Hf2PtNiSi2 in R3m, rhombohedral by DFT (PBEsol) => formation energy -0.91 eV atom⁻¹